Relaxed structures from a DFT study of Cr on Al's site in Al7BN8 (Cm)

They can include metastable forms and reference structures, such as a clean host or a free molecule. Learned potentials proposed many of the starting structures, and made any amorphous part.

A periodic cell (Al41B6CrN48, charge +2, net moment 1 μB), relaxed in HSE06 with forces of up to 0.10 eV/Å left:
96
Lattice="9.7657 0 0.0055 4.8829 -9.1373 0.0027 -0.0177 0 -10.5579" pbc="T T T"
N 7.999 -9.062 -10.492
Al 9.947 -9.117 -10.529
Al 9.814 -6.09 -10.507
N 12.965 -6.093 -10.543
N 8.013 -3.054 -10.541
Al 9.896 -3.052 -10.526
N 7.922 -6.101 -10.382
Al 7.363 -1.553 -9.651
N 5.599 -7.628 -9.628
Cr 7.437 -7.57 -9.604
N 10.461 -7.59 -9.647
Al 12.319 -7.584 -9.647
Al 2.52 -4.607 -9.642
N 10.404 -4.584 -9.615
N 5.498 -4.531 -9.638
Al 7.37 -4.477 -9.565
Al 2.47 -1.49 -9.608
N 5.461 -1.538 -9.631
N 10.368 -1.491 -9.619
N 8.042 -7.424 -8.003
Al 9.935 -7.575 -7.884
Al 4.955 -4.583 -7.856
Al 9.791 -1.581 -7.855
Al 5.005 -7.633 -7.813
N 12.857 -7.514 -7.801
N 3.051 -4.725 -7.79
Al 9.844 -4.556 -7.844
N 7.92 -4.347 -7.759
N 7.892 -1.643 -7.8
Al 4.957 -1.509 -7.84
N 3.002 -1.427 -7.735
N 10.404 -9.114 -7.004
Al 12.257 -9.136 -6.983
N 5.556 -6.097 -6.996
N 10.633 -6.076 -7.007
B 12.244 -6.075 -6.978
Al 7.382 -5.979 -7.001
N 10.423 -3.056 -6.973
N 5.695 -3.04 -7.013
B 7.336 -3.021 -6.992
N 0.843 -0.085 -6.977
Al 2.489 -3.126 -6.949
B 2.318 -0.414 -6.791
N 12.738 -6.102 -5.398
N 7.85 -3.032 -5.399
N 2.948 -0.085 -5.428
Al 4.865 -6.099 -5.286
N 8.016 -6.109 -5.293
Al 9.898 -6.101 -5.266
Al 4.999 -3.053 -5.26
Al 9.748 -3.056 -5.261
Al 4.875 -0.021 -5.29
N 7.987 -0.013 -5.254
N 3.121 -3.071 -5.231
Al 0.08 -0.032 -5.227
Al 7.347 -7.613 -4.461
N 10.347 -7.655 -4.364
Al 12.236 -7.656 -4.373
N 5.48 -7.611 -4.381
Al 2.478 -4.56 -4.353
N 5.489 -4.603 -4.373
Al 7.365 -4.595 -4.429
N 5.474 -1.505 -4.356
Al 7.355 -1.498 -4.355
N 10.362 -4.56 -4.348
Al 2.476 -1.615 -4.305
N 10.367 -1.565 -4.329
Al 4.922 -7.651 -2.61
Al 9.842 -7.592 -2.585
N 7.887 -7.45 -2.588
N 7.89 -4.751 -2.562
Al 9.842 -4.595 -2.574
Al 4.927 -4.532 -2.608
Al 4.957 -1.532 -2.574
Al 9.823 -1.522 -2.558
N 12.783 -7.755 -2.522
N 3.021 -4.434 -2.504
N 3.034 -1.634 -2.478
N 7.907 -1.4 -2.509
B 7.233 -6.098 -2.15
N 5.736 -6.097 -1.823
N 5.544 -9.129 -1.715
Al 7.37 -9.103 -1.715
N 10.58 -9.132 -1.737
N 10.416 -6.095 -1.69
Al 12.268 -6.098 -1.689
N 5.537 -3.052 -1.717
Al 7.369 -3.063 -1.701
N 10.583 -3.052 -1.725
B 2.444 -3.045 -1.699
B 7.343 -0.003 -1.731
N 2.98 -3.022 -0.108
N 7.891 -0.004 -0.129
Al 5.097 -6.061 -0.022
Al 4.88 -3.038 -0.002
Al 0.013 -0.019 -0.011

A periodic cell (Al41B6CrN48, charge +1, net moment 2 μB), relaxed in HSE06:
96
Lattice="9.7657 0 0.0055 4.8829 -9.1373 0.0027 -0.0177 0 -10.5579" pbc="T T T"
N 8.011 -3.038 -10.551
N 8.013 -9.125 -10.521
N 12.919 -6.093 -10.545
Al 9.888 -3.051 -10.545
Cr 7.435 -7.557 -9.694
N 10.428 -7.587 -9.691
Al 12.295 -7.591 -9.665
Al 2.491 -4.614 -9.654
Al 7.36 -1.553 -9.658
N 5.539 -7.641 -9.646
N 10.367 -4.601 -9.641
N 5.5 -4.544 -9.646
Al 7.376 -4.51 -9.647
Al 2.466 -1.494 -9.628
N 5.465 -1.549 -9.639
N 10.364 -1.503 -9.63
N 8.051 -7.338 -8.068
Al 9.905 -7.559 -7.92
Al 4.957 -4.584 -7.869
Al 9.825 -4.565 -7.864
Al 9.792 -1.579 -7.868
Al 4.952 -1.507 -7.854
Al 5.006 -7.627 -7.844
N 12.842 -7.505 -7.811
N 3.047 -4.723 -7.808
N 7.905 -4.345 -7.798
N 7.892 -1.634 -7.807
N 2.998 -1.426 -7.74
N 10.392 -9.102 -7.028
Al 12.247 -9.126 -6.994
N 5.55 -6.096 -7
N 10.634 -6.076 -7.023
B 12.242 -6.087 -6.997
Al 7.38 -5.977 -7.012
Al 2.486 -3.129 -6.963
N 10.418 -3.063 -6.994
N 5.691 -3.039 -7.023
B 7.331 -3.025 -7.017
N 0.843 -0.081 -6.985
B 2.316 -0.409 -6.794
N 12.748 -6.107 -5.406
N 7.851 -3.047 -5.413
N 2.948 -0.081 -5.431
Al 4.877 -6.103 -5.286
N 8.021 -6.11 -5.294
Al 9.904 -6.104 -5.278
Al 5.011 -3.062 -5.264
Al 9.748 -3.063 -5.278
Al 4.873 -0.017 -5.307
N 7.996 -0.013 -5.269
N 3.129 -3.075 -5.248
Al 0.093 -0.024 -5.231
N 10.361 -7.66 -4.379
Al 12.249 -7.659 -4.375
N 5.493 -7.608 -4.375
Al 7.365 -7.598 -4.406
Al 2.493 -4.564 -4.361
N 5.498 -4.609 -4.369
Al 7.38 -4.612 -4.388
N 10.377 -4.559 -4.367
N 5.48 -1.506 -4.373
Al 7.364 -1.504 -4.374
Al 2.483 -1.619 -4.32
N 10.371 -1.57 -4.346
Al 4.96 -7.633 -2.592
Al 9.844 -7.61 -2.597
N 7.922 -7.496 -2.557
Al 4.958 -4.558 -2.592
Al 9.845 -4.587 -2.592
Al 4.967 -1.542 -2.587
Al 9.832 -1.523 -2.572
N 12.806 -7.757 -2.53
N 7.921 -4.706 -2.547
N 3.04 -4.44 -2.517
N 3.045 -1.662 -2.498
N 7.918 -1.394 -2.53
N 5.719 -6.095 -1.764
B 7.34 -6.077 -1.786
N 5.717 -0.006 -1.755
Al 7.387 -9.134 -1.722
N 10.441 -6.098 -1.74
Al 12.281 -6.102 -1.71
B 2.458 -3.057 -1.716
N 5.549 -3.052 -1.721
Al 7.387 -3.051 -1.719
N 10.599 -3.054 -1.737
N 0.67 -0.006 -1.727
B 7.35 -0.006 -1.741
N 7.878 -6.059 -0.214
N 2.978 -3.042 -0.112
N 7.885 -0.01 -0.141
Al 9.942 -9.136 0.005
Al 5.041 -6.077 -0.004
Al 9.804 -6.09 -0.026
Al 4.88 -3.05 -0.009
Al 0.014 -0.016 -0.017

A periodic cell (Al41B6CrN48, net moment 3 μB), relaxed in HSE06:
96
Lattice="9.7657 0 0.0055 4.8829 -9.1373 0.0027 -0.0177 0 -10.5579" pbc="T T T"
Al 4.877 -9.124 -10.55
N 3.145 -0.025 -10.555
Al 5.017 -6.09 -10.548
N 12.892 -6.096 -10.529
N 8.016 -3.036 -10.542
Al 9.894 -3.039 -10.534
Al 5.019 -0.009 -10.545
Al 7.363 -4.523 -9.666
N 5.511 -7.626 -9.627
Cr 7.466 -7.6 -9.606
N 10.311 -7.578 -9.625
Al 12.232 -7.575 -9.636
Al 2.488 -4.602 -9.647
N 10.368 -4.595 -9.639
N 5.482 -4.54 -9.639
Al 7.376 -1.554 -9.645
Al 2.483 -1.485 -9.63
N 5.494 -1.549 -9.634
N 10.368 -1.49 -9.628
Al 4.953 -4.591 -7.858
Al 9.834 -4.571 -7.86
Al 4.952 -1.524 -7.855
Al 4.961 -7.619 -7.848
Al 9.835 -7.647 -7.819
N 12.795 -7.496 -7.797
N 3.031 -4.716 -7.797
N 7.915 -4.466 -7.812
N 7.917 -1.668 -7.798
Al 9.837 -1.544 -7.847
N 3.036 -1.412 -7.785
N 7.916 -7.822 -7.679
N 5.539 -6.1 -6.991
Al 7.376 -6.108 -6.962
N 10.589 -6.101 -7.011
B 12.219 -6.098 -6.995
Al 2.498 -3.06 -6.98
N 5.708 -3.056 -7.018
B 7.333 -3.052 -7.002
N 10.423 -3.061 -6.994
N 0.82 -0.017 -7.001
B 2.456 -0.015 -6.955
N 5.55 -0.022 -6.983
Al 7.387 -0.015 -6.977
N 12.74 -6.101 -5.403
N 7.858 -3.051 -5.417
N 2.973 -0.029 -5.366
Al 4.873 -6.099 -5.277
Al 9.898 -6.097 -5.252
N 3.134 -3.055 -5.255
Al 5.011 -3.052 -5.261
Al 9.758 -3.054 -5.279
Al 0.13 -0.011 -5.251
Al 4.873 -0.015 -5.269
N 8.02 -0.008 -5.252
N 8.02 -6.095 -5.248
Al 12.26 -7.655 -4.365
N 5.494 -7.595 -4.358
Al 7.378 -7.59 -4.364
N 10.379 -7.648 -4.358
N 5.491 -4.598 -4.363
Al 7.373 -4.599 -4.379
Al 2.498 -4.544 -4.368
N 10.384 -4.547 -4.361
Al 2.489 -1.575 -4.351
N 5.5 -1.509 -4.353
Al 7.38 -1.497 -4.365
N 10.371 -1.562 -4.347
Al 4.96 -7.621 -2.58
Al 9.841 -7.602 -2.581
N 7.923 -4.671 -2.553
Al 4.957 -4.55 -2.584
Al 9.843 -4.573 -2.586
Al 4.958 -1.534 -2.577
Al 9.842 -1.509 -2.568
N 12.806 -7.747 -2.516
N 7.924 -7.476 -2.53
N 3.041 -4.435 -2.519
N 3.037 -1.658 -2.511
N 7.924 -1.383 -2.515
N 5.708 -6.081 -1.754
N 5.547 -9.131 -1.712
Al 7.386 -9.123 -1.707
N 10.603 -9.133 -1.738
B 12.229 -9.132 -1.725
B 7.346 -6.059 -1.75
N 10.44 -6.088 -1.729
Al 12.279 -6.09 -1.702
B 2.46 -3.041 -1.718
N 5.549 -3.042 -1.713
Al 7.389 -3.038 -1.709
N 10.599 -3.044 -1.732
N 7.864 -6.035 -0.235
N 12.746 -9.126 -0.113
N 2.982 -3.045 -0.121
Al 9.763 -6.07 -0.027
Al 4.881 -3.043 0

A periodic cell (Al41B6CrN48, charge -1, net moment 4 μB), relaxed in HSE06 with forces of up to 0.12 eV/Å left:
96
Lattice="9.7657 0 0.0055 4.8829 -9.1373 0.0027 -0.0177 0 -10.5579" pbc="T T T"
Al 4.861 -3.039 -10.554
Al 4.887 -9.117 -10.546
Al 5.006 -6.093 -10.539
N 12.874 -6.092 -10.535
N 8.011 -3.034 -10.534
Al 9.887 -3.039 -10.531
Al 4.999 -0.017 -10.545
Al 2.481 -4.604 -9.65
Al 7.364 -4.554 -9.667
N 5.437 -7.619 -9.623
N 10.307 -7.579 -9.625
Al 12.234 -7.577 -9.639
Cr 7.46 -7.528 -9.565
N 10.364 -4.593 -9.636
N 5.476 -4.537 -9.64
N 5.508 -1.553 -9.629
Al 7.382 -1.552 -9.645
Al 2.494 -1.473 -9.645
N 10.372 -1.493 -9.63
Al 4.956 -7.612 -7.856
Al 4.956 -4.595 -7.861
Al 9.828 -4.568 -7.859
Al 4.954 -1.528 -7.857
Al 9.848 -1.537 -7.851
Al 9.826 -7.655 -7.813
N 12.781 -7.493 -7.787
N 3.03 -4.721 -7.799
N 7.912 -4.432 -7.794
N 7.927 -1.659 -7.799
N 3.043 -1.424 -7.789
N 7.942 -7.836 -7.593
N 5.535 -6.099 -6.986
Al 7.378 -6.127 -6.995
N 10.585 -6.1 -7.009
B 12.215 -6.103 -6.999
Al 2.501 -3.061 -6.987
N 5.709 -3.059 -7.017
B 7.345 -3.063 -7.01
N 10.426 -3.059 -6.994
N 0.821 -0.012 -6.997
N 5.557 -0.03 -6.978
Al 7.39 -0.016 -6.975
B 2.474 0.001 -6.947
N 12.741 -6.103 -5.4
N 7.86 -3.047 -5.415
Al 4.876 -6.099 -5.276
N 8.011 -6.086 -5.255
Al 9.885 -6.098 -5.256
N 3.133 -3.062 -5.26
Al 5.01 -3.051 -5.263
Al 9.758 -3.054 -5.281
Al 0.134 -0.01 -5.251
N 2.975 -0.041 -5.342
Al 4.872 -0.019 -5.267
N 8.021 -0.007 -5.248
Al 12.26 -7.654 -4.363
N 5.496 -7.594 -4.357
Al 7.382 -7.587 -4.365
N 10.378 -7.648 -4.361
N 5.488 -4.596 -4.363
Al 7.37 -4.595 -4.389
Al 2.499 -4.549 -4.37
N 10.386 -4.549 -4.365
Al 7.381 -1.497 -4.363
Al 2.486 -1.585 -4.349
N 10.367 -1.565 -4.346
N 5.5 -1.512 -4.348
Al 4.969 -7.62 -2.576
Al 9.838 -7.605 -2.58
N 7.923 -4.652 -2.575
Al 4.958 -4.551 -2.581
Al 9.838 -4.573 -2.59
Al 4.951 -1.534 -2.57
Al 9.843 -1.51 -2.565
N 12.812 -7.745 -2.519
N 7.927 -7.481 -2.538
N 3.042 -4.443 -2.526
N 3.031 -1.677 -2.525
N 7.925 -1.384 -2.516
N 5.705 -6.077 -1.752
N 5.55 -9.134 -1.716
Al 7.395 -9.13 -1.695
N 10.61 -9.133 -1.741
B 12.232 -9.135 -1.72
N 10.442 -6.088 -1.737
Al 12.278 -6.092 -1.706
B 7.357 -6.045 -1.743
B 2.462 -3.042 -1.716
N 5.549 -3.042 -1.711
Al 7.391 -3.038 -1.702
N 10.595 -3.048 -1.732
N 7.885 -5.964 -0.286
N 12.748 -9.128 -0.12
N 2.979 -3.062 -0.126
Al 9.753 -6.068 -0.033
N 3.193 -0.091 -0.036

A periodic cell (Al41B6CrN48, charge -2, net moment 5 μB), relaxed in HSE06 with forces of up to 0.10 eV/Å left:
96
Lattice="9.7657 0 0.0055 4.8829 -9.1373 0.0027 -0.0177 0 -10.5579" pbc="T T T"
Al 9.722 -6.122 -10.551
Al 4.86 -3.043 -10.552
Al 5.014 -6.104 -10.538
Al 9.883 -3.055 -10.527
N 8.007 -3.046 -10.53
Al 5.012 0.001 -10.532
Al 2.477 -4.603 -9.651
Al 7.379 -4.587 -9.653
N 5.307 -7.649 -9.633
N 10.448 -7.609 -9.636
Al 12.333 -7.588 -9.644
N 10.363 -4.605 -9.635
N 5.481 -4.539 -9.642
N 5.505 -1.559 -9.631
Al 7.378 -1.559 -9.649
N 10.379 -1.508 -9.633
Al 2.501 -1.442 -9.643
Cr 7.483 -7.4 -9.5
Al 4.962 -7.615 -7.857
Al 9.81 -7.65 -7.868
Al 4.96 -4.595 -7.865
Al 9.814 -4.575 -7.863
Al 4.953 -1.522 -7.859
Al 9.847 -1.536 -7.855
N 12.792 -7.478 -7.755
N 3.032 -4.718 -7.797
N 7.905 -4.377 -7.767
N 7.927 -1.637 -7.802
N 3.044 -1.436 -7.786
N 7.954 -7.871 -7.548
N 5.539 -6.097 -6.986
Al 7.391 -6.127 -7.037
N 10.583 -6.102 -7.014
B 12.212 -6.112 -7.003
Al 2.498 -3.066 -6.988
N 5.702 -3.05 -7.014
N 10.422 -3.061 -6.994
B 7.346 -3.049 -7.008
N 0.819 -0.02 -6.991
N 5.554 -0.023 -6.985
Al 7.384 0 -6.976
B 2.474 -0.005 -6.936
N 12.741 -6.1 -5.389
N 7.858 -3.032 -5.41
Al 4.877 -6.099 -5.281
N 8.005 -6.082 -5.271
Al 9.879 -6.102 -5.267
N 3.125 -3.062 -5.254
Al 9.756 -3.057 -5.282
Al 5.002 -3.046 -5.265
N 2.971 -0.054 -5.324
Al 0.129 -0.014 -5.251
Al 4.866 -0.013 -5.279
N 8.016 -0.007 -5.244
Al 12.258 -7.652 -4.36
N 5.493 -7.596 -4.361
Al 7.38 -7.586 -4.379
N 10.377 -7.647 -4.363
Al 2.491 -4.551 -4.367
N 5.483 -4.592 -4.367
Al 7.366 -4.59 -4.406
N 10.379 -4.554 -4.363
Al 7.374 -1.496 -4.36
Al 2.483 -1.586 -4.335
N 10.365 -1.569 -4.344
N 5.492 -1.508 -4.348
Al 4.968 -7.624 -2.576
Al 9.836 -7.607 -2.58
N 7.927 -7.483 -2.556
Al 4.953 -4.554 -2.583
N 7.919 -4.644 -2.601
Al 9.831 -4.587 -2.582
Al 4.946 -1.533 -2.566
Al 9.841 -1.516 -2.563
N 12.813 -7.747 -2.521
N 3.038 -4.442 -2.527
N 3.028 -1.672 -2.51
N 7.923 -1.396 -2.52
N 5.701 -6.079 -1.763
B 7.356 -6.038 -1.76
Al 7.401 -9.109 -1.67
N 10.436 -6.098 -1.726
Al 12.27 -6.094 -1.703
Al 7.39 -3.05 -1.7
N 10.592 -3.054 -1.73
B 2.46 -3.037 -1.708
N 5.546 -3.046 -1.713
N 0.673 -0.003 -1.726
N 5.724 -0.003 -1.747
B 7.346 -0.014 -1.717
N 7.895 -5.939 -0.342
N 7.872 -0.026 -0.155
N 2.977 -3.05 -0.124
N 12.902 -6.068 0.008
Al 0.015 -0.003 0
N 3.2 -0.039 -0.009

A periodic cell (Al41B6CrN48, charge -3, net moment 4 μB), relaxed in HSE06 with forces of up to 0.10 eV/Å left:
96
Lattice="9.7657 0 0.0055 4.8829 -9.1373 0.0027 -0.0177 0 -10.5579" pbc="T T T"
Al 0.007 -0.004 -10.556
Al 5.041 -6.105 -10.54
Al 9.683 -6.127 -10.489
N 12.905 -6.072 -10.544
Al 4.877 -3.054 -10.545
N 8.009 -3.077 -10.515
Al 9.883 -3.062 -10.521
Al 5.018 0.001 -10.528
N 5.336 -7.653 -9.635
N 10.481 -7.628 -9.643
Al 12.347 -7.593 -9.638
Al 7.421 -4.665 -9.591
Al 2.49 -4.606 -9.644
N 10.389 -4.591 -9.637
N 5.497 -4.545 -9.638
N 5.504 -1.562 -9.63
Al 7.379 -1.577 -9.641
N 10.38 -1.51 -9.633
Al 2.503 -1.444 -9.643
Cr 7.523 -7.357 -9.474
Al 4.993 -7.615 -7.855
Al 9.743 -7.59 -7.902
Al 4.986 -4.582 -7.859
Al 9.75 -4.618 -7.882
Al 9.832 -1.553 -7.852
Al 4.939 -1.497 -7.856
N 12.818 -7.466 -7.753
N 3.052 -4.721 -7.793
N 7.917 -1.586 -7.796
N 3.032 -1.469 -7.79
N 7.866 -4.245 -7.709
N 7.901 -7.947 -7.547
Al 7.443 -6.109 -7.156
N 10.417 -9.121 -6.995
Al 12.249 -9.1 -6.975
N 5.566 -6.09 -6.995
N 10.616 -6.098 -7.005
B 12.226 -6.106 -7.007
Al 2.483 -3.089 -6.99
N 10.407 -3.086 -7
N 5.68 -3.012 -7
B 7.334 -2.989 -6.988
N 0.799 -0.048 -6.984
B 2.45 -0.047 -6.935
N 12.759 -6.097 -5.376
N 7.852 -2.997 -5.382
Al 4.895 -6.096 -5.297
N 8.012 -6.08 -5.322
Al 9.883 -6.1 -5.279
Al 9.749 -3.061 -5.285
Al 4.99 -3.035 -5.262
N 2.966 -0.074 -5.321
Al 0.114 -0.02 -5.251
Al 4.86 0 -5.289
N 12.884 -9.135 -5.233
N 3.112 -3.066 -5.249
N 5.494 -7.599 -4.373
Al 7.384 -7.585 -4.422
N 10.377 -7.64 -4.357
Al 12.257 -7.641 -4.354
Al 2.49 -4.556 -4.361
N 5.486 -4.585 -4.376
Al 7.372 -4.589 -4.439
N 10.379 -4.557 -4.356
Al 2.478 -1.59 -4.327
N 10.359 -1.572 -4.339
N 5.483 -1.496 -4.343
Al 7.365 -1.484 -4.343
Al 4.967 -7.628 -2.587
Al 9.834 -7.602 -2.572
N 7.924 -7.497 -2.593
N 7.917 -4.65 -2.626
Al 4.952 -4.557 -2.592
Al 9.828 -4.599 -2.572
Al 4.946 -1.534 -2.561
Al 9.84 -1.522 -2.559
N 12.812 -7.749 -2.516
N 3.037 -4.446 -2.522
N 3.029 -1.677 -2.503
N 7.922 -1.401 -2.505
N 5.691 -6.085 -1.784
B 7.349 -6.049 -1.795
Al 7.405 -9.104 -1.673
N 10.428 -6.101 -1.698
Al 12.263 -6.098 -1.686
N 5.548 -3.051 -1.715
Al 7.394 -3.075 -1.687
N 10.592 -3.056 -1.726
B 2.465 -3.04 -1.699
N 0.675 -0.004 -1.729
N 5.726 -0.007 -1.744
B 7.35 -0.022 -1.706
N 7.868 -5.966 -0.397
N 7.885 -0.039 -0.152
N 2.991 -3.05 -0.126
N 3.201 -0.03 -0.007

A periodic cell (Al41B6CrN48, charge -2, net moment 3 μB), relaxed in HSE06:
96
Lattice="9.7657 0 0.0055 4.8829 -9.1373 0.0027 -0.0177 0 -10.5579" pbc="T T T"
Al 4.899 -9.117 -10.542
Al 5.032 -6.097 -10.541
N 12.891 -6.095 -10.531
Al 4.877 -3.05 -10.547
N 8.006 -3.071 -10.517
Al 9.88 -3.047 -10.524
Al 4.993 -0.013 -10.538
N 5.465 -7.625 -9.628
N 10.343 -7.597 -9.632
Al 12.249 -7.584 -9.633
Al 2.491 -4.605 -9.644
Al 7.407 -4.648 -9.606
N 10.38 -4.587 -9.635
N 5.491 -4.544 -9.638
N 5.504 -1.553 -9.629
Al 7.382 -1.571 -9.638
Al 2.495 -1.461 -9.643
N 10.372 -1.498 -9.63
Cr 7.5 -7.423 -9.506
Al 4.985 -7.614 -7.857
Al 4.977 -4.585 -7.858
Al 9.776 -4.591 -7.869
Al 4.944 -1.511 -7.854
Al 9.778 -7.62 -7.835
N 12.803 -7.482 -7.782
N 3.043 -4.723 -7.793
N 7.919 -1.609 -7.794
N 3.035 -1.46 -7.79
Al 9.834 -1.549 -7.849
N 7.881 -4.289 -7.727
N 7.908 -7.931 -7.58
Al 7.425 -6.117 -7.132
Al 12.263 -9.122 -6.972
N 5.557 -6.095 -6.998
N 10.604 -6.097 -7.007
B 12.225 -6.1 -7.004
Al 2.491 -3.082 -6.985
N 10.416 -3.074 -6.994
N 5.689 -3.027 -7.004
B 7.341 -3.013 -6.994
N 0.806 -0.038 -6.991
N 5.544 -0.003 -6.985
B 2.459 -0.048 -6.946
N 12.755 -6.101 -5.393
N 7.856 -3.01 -5.388
Al 4.894 -6.098 -5.295
N 8.012 -6.085 -5.317
Al 9.882 -6.097 -5.269
N 3.122 -3.065 -5.25
Al 9.752 -3.056 -5.281
Al 5 -3.04 -5.26
N 2.971 -0.067 -5.334
Al 0.122 -0.018 -5.252
Al 4.866 -0.011 -5.274
N 8.009 -0.001 -5.239
N 5.495 -7.598 -4.37
Al 7.383 -7.586 -4.415
N 10.379 -7.642 -4.36
Al 12.259 -7.645 -4.359
Al 2.497 -4.555 -4.366
N 5.488 -4.591 -4.374
Al 7.373 -4.595 -4.431
N 10.384 -4.553 -4.361
Al 2.481 -1.589 -4.334
N 10.363 -1.567 -4.338
N 5.491 -1.502 -4.34
Al 7.373 -1.488 -4.343
Al 4.967 -7.625 -2.588
Al 9.835 -7.602 -2.579
N 7.924 -7.493 -2.583
N 7.921 -4.657 -2.612
Al 4.958 -4.554 -2.591
Al 9.834 -4.584 -2.585
Al 4.95 -1.535 -2.562
Al 9.84 -1.514 -2.557
N 12.811 -7.747 -2.516
N 3.042 -4.446 -2.522
N 3.031 -1.676 -2.508
N 7.922 -1.39 -2.497
N 5.695 -6.083 -1.775
B 7.353 -6.058 -1.789
N 5.551 -9.134 -1.718
Al 7.397 -9.114 -1.687
N 10.607 -9.136 -1.735
N 10.438 -6.092 -1.718
Al 12.275 -6.095 -1.694
Al 7.393 -3.067 -1.69
N 10.593 -3.052 -1.726
B 2.464 -3.041 -1.704
N 5.549 -3.049 -1.713
B 7.351 -0.007 -1.709
N 7.871 -5.987 -0.367
N 2.989 -3.057 -0.124
N 7.877 -0.003 -0.122
Al 9.725 -6.075 0.005
N 3.179 -0.047 -0.014

A periodic cell (Al41B6CrN48, charge +3), relaxed in DD-RSH-CAM with forces of up to 0.35 eV/Å left:
96
Lattice="9.7657 0 0.0055 4.8829 -9.1373 0.0027 -0.0177 0 -10.5579" pbc="T T T"
Al 9.975 -9.112 -10.53
N 7.999 -9.009 -10.467
Al 9.855 -6.091 -10.498
N 12.965 -6.091 -10.546
N 8.013 -3.06 -10.546
Al 9.897 -3.049 -10.527
N 7.906 -6.148 -10.346
N 5.655 -7.612 -9.622
Cr 7.437 -7.552 -9.601
N 10.477 -7.588 -9.643
Al 12.336 -7.584 -9.644
Al 2.523 -4.604 -9.636
N 10.401 -4.582 -9.615
N 5.51 -4.531 -9.644
Al 7.366 -1.554 -9.648
Al 2.466 -1.492 -9.591
N 5.46 -1.531 -9.631
N 10.37 -1.484 -9.618
Al 7.367 -4.444 -9.542
N 8.005 -7.462 -8.049
Al 9.976 -7.576 -7.883
Al 4.953 -4.588 -7.858
Al 9.789 -1.585 -7.852
Al 5.002 -7.639 -7.794
N 12.864 -7.53 -7.804
N 3.051 -4.726 -7.787
Al 9.854 -4.549 -7.84
N 7.93 -4.358 -7.76
N 7.89 -1.652 -7.799
Al 4.957 -1.513 -7.837
N 3 -1.43 -7.73
N 10.398 -9.113 -7.008
N 5.562 -6.103 -6.999
N 10.624 -6.074 -7.006
B 12.245 -6.067 -6.97
Al 7.376 -5.961 -6.996
N 10.424 -3.054 -6.97
N 5.692 -3.047 -7.013
B 7.332 -3.017 -6.986
N 0.843 -0.09 -6.974
Al 7.372 -0.011 -6.982
Al 2.487 -3.13 -6.941
B 2.309 -0.437 -6.776
N 12.738 -6.103 -5.403
N 7.851 -3.034 -5.403
N 2.947 -0.091 -5.43
Al 4.863 -6.097 -5.285
N 8.015 -6.12 -5.306
Al 9.897 -6.101 -5.261
Al 4.996 -3.053 -5.257
Al 9.749 -3.057 -5.258
Al 4.875 -0.027 -5.289
N 7.986 -0.015 -5.255
N 3.118 -3.072 -5.226
Al 0.075 -0.038 -5.22
Al 7.338 -7.622 -4.474
N 10.344 -7.656 -4.369
Al 12.23 -7.66 -4.379
N 5.475 -7.612 -4.385
Al 2.476 -4.56 -4.351
N 5.492 -4.604 -4.378
Al 7.366 -4.595 -4.44
N 5.472 -1.508 -4.354
Al 7.351 -1.498 -4.358
N 10.362 -4.563 -4.348
Al 2.475 -1.618 -4.299
N 10.367 -1.567 -4.326
Al 4.916 -7.653 -2.616
Al 9.844 -7.586 -2.594
N 7.883 -7.446 -2.597
N 7.886 -4.758 -2.571
Al 9.844 -4.597 -2.577
Al 4.925 -4.524 -2.616
Al 4.96 -1.532 -2.573
Al 9.824 -1.52 -2.56
N 12.781 -7.752 -2.527
N 3.021 -4.431 -2.501
N 3.036 -1.622 -2.468
N 7.907 -1.401 -2.51
B 7.217 -6.098 -2.203
N 5.739 -6.096 -1.829
N 5.541 -9.124 -1.708
Al 7.36 -9.092 -1.726
N 10.575 -9.125 -1.737
N 10.409 -6.096 -1.681
Al 12.268 -6.097 -1.697
N 5.533 -3.053 -1.714
Al 7.361 -3.063 -1.707
N 10.578 -3.05 -1.721
B 2.438 -3.04 -1.697
B 7.343 -0.002 -1.746
N 2.978 -3.014 -0.098
N 7.889 -0.003 -0.125
Al 5.088 -6.041 -0.036
Al 4.877 -3.029 -0.002
Al 9.77 -0.033 -0.011
